Computed values

Compound & System & Theory & Remark & Result \\
\hline
polar orthorhombic Hf$_{0.5}$Zr$_{0.5}$O$_{2}$ (space group 29) with cation-site Y at 6.25% and compensating O vacancies on 1.56% of the O sublattice & coherent with the (111) plane of the polar phase at 0% biaxial strain, in its own most stable orientation, one SQS supercell (Hf$_{15}$Zr$_{15}$Y$_{2}$O$_{63}$) & HSE06 on r2SCAN+rVV10 geometries & not checked against measurements & computed E$_{g}$ (counting any defect levels) 4.90 eV \\
antipolar orthorhombic (Pbca) HfO2 with C on 6.25% of the cation sites & stress-free, one quasi-random Hf30C2O64 cell & r2SCAN+rVV10 & not checked against measurements & computed E$_{g}$ (counting any defect levels) 4.35 eV \\
O-deficient orthorhombic Pca2_1 Hf$_{0.5}$Zr$_{0.5}$O$_{2}$ with uncompensated vacancies on 1.56% of the O sites & (001) epitaxial film, -2% biaxial strain, alloy modeled by one Hf$_{16}$Zr$_{16}$O$_{63}$ SQS, polarization reversal of 32 formula units along the lowest path found without constraints & HSE06 on r2SCAN+rVV10 geometries & - & computed E$_{g}$ (at the transition state) 2.59 eV \\
P21/c monoclinic phase of ZrO$_{2}$ with Ga dopants at 6.25% of cation sites and charge-neutralizing O vacancies at 1.56% of sites & coherent with the (001) plane of the polar phase at -3% biaxial strain, in its own most stable orientation, one SQS supercell (Zr$_{30}$Ga$_{2}$O$_{63}$) & DFT (r2SCAN) & not checked against measurements & computed E$_{g}$ (counting any defect levels) 4.08 eV \\
rutile TiO2 & (001) film strained 50% of the way to the lattice of WO2, space group I-4 & HSE06 on r2SCAN+rVV10 geometries & not checked against measurements & computed E$_{g}$ 3.57 eV \\
polar orthorhombic Hf$_{0.5}$Zr$_{0.5}$O$_{2}$ (space group 29) with cation-site Ca at 3.12% and compensating O vacancies on 1.56% of the O sublattice & (111) thin film, in-plane biaxial strain +3%, one Zr$_{16}$Hf$_{15}$CaO$_{63}$ quasirandom supercell, homogeneous ferroelectric switching along the polar/spacer layer-exchange path & HSE06 on r2SCAN+rVV10 geometries & - & computed E$_{g}$ (at the transition state) 5.31 eV \\
Y/Nb co-substituted Pca2₁ ZrO$_{2}$ (Y on 6.25% of cation sites, Nb on 6.25% of cation sites) & (001) thin film, in-plane biaxial strain -2%, one Zr$_{28}$Y$_{2}$Nb$_{2}$O$_{64}$ quasirandom supercell, homogeneous ferroelectric switching along the polar/spacer layer-exchange path & HSE06 on r2SCAN+rVV10 geometries & - & computed E$_{g}$ (at the transition state) 4.68 eV \\
nonpolar orthorhombic Pbcn polymorph of Hf$_{0.5}$Zr$_{0.5}$O$_{2}$ at cation fractions of 12.5% In and 12.5% Nb & fully relaxed, single Hf$_{12}$Zr$_{12}$In$_{4}$Nb$_{4}$O$_{64}$ SQS & HSE06 on r2SCAN+rVV10 geometries & not checked against measurements & computed E$_{g}$ (counting any defect levels) 5.04 eV \\
tetragonal (P42/nmc) ZrO2 with Ce on 6.25% of the cation sites & clamped to the polar phase's (001) plane at -1% biaxial strain, in its own lowest orientation, one quasi-random Zr30Ce2O64 cell & HSE06 on r2SCAN+rVV10 geometries & not checked against measurements & computed E$_{g}$ (counting any defect levels) 4.33 eV \\
layered hexagonal (held flat) AlN with Lu on 16.7% of the cation sites & clamped to the wurtzite phase's (0001) plane at 0% biaxial strain, one quasi-random Al40Lu8N48 cell & HSE06 on r2SCAN+rVV10 geometries & this method missed its lab check & computed E$_{g}$ (counting any defect levels) 3.35 eV \\
the 180° domain wall on (11-20) in wurtzite ZnO & the armchair inversion boundary, at -3% biaxial strain across the polar axis & r2SCAN+rVV10 & not checked against measurements; small changes of the gap are unreliable & computed E$_{g}$ (of a single domain, on the supercell's k-mesh) 1.17 eV; computed E$_{g}$ (with the walls, on the supercell's k-mesh) 1.17 eV; E$_{VBM}$ − E$_{VBM}$(single domain) 0.05 eV; CBM relative to the single-domain CBM 0.05 eV \\
undoped tetragonal HfO$_{2}$ (P42/nmc) with charge-uncompensated vacancies on 4.69% of O sites & Hf$_{32}$O$_{61}$ supercell, cell shape and volume relaxed to zero stress & r2SCAN+rVV10 & not checked against measurements & computed E$_{g}$ (counting any defect levels) 1.45 eV \\
Ti-doped t-ZrO$_{2}$ (P42/nmc, 12.5% Ti on cation sites) & coherent with the (111) plane of the polar phase at -2% biaxial strain, in its own most stable orientation, one SQS supercell (Zr$_{28}$Ti$_{4}$O$_{64}$) & DFT (LDA) & not checked against measurements; the tetragonal cell is distorted, and is tetragonal only on average & computed E$_{g}$ (counting any defect levels) 3.09 eV \\
La,Sc-codoped polar orthorhombic (Pca2_1) HfO$_{2}$ with La on 3.12% and Sc on 3.12% of the cation sites and compensating vacancies on 1.56% of the O sites & fully relaxed at zero stress, one Hf$_{30}$LaScO$_{63}$ special quasirandom structure, uniform switching path that exchanges the polar and spacer layers & HSE06 on r2SCAN+rVV10 geometries & another path to the same state is lower & computed E$_{g}$ (at the transition state) 5.14 eV \\
wurtzite GaN containing 33.3 at.% lanthanum relative to total cations & (0001) thin film under -2% biaxial strain, one quasirandom Ga$_{32}$La$_{16}$N$_{48}$ supercell & r2SCAN+rVV10 & the same calculation in HSE06 missed its lab check & computed E$_{g}$ (counting any defect levels) 1.56 eV \\
zinc blende AlN doped with 33.3% Yb on the cation sites & fully relaxed, single Al$_{32}$Yb$_{16}$N$_{48}$ SQS & HSE06 on r2SCAN+rVV10 geometries & this method missed its lab check; 4f levels left out & computed E$_{g}$ (counting any defect levels) 3.87 eV \\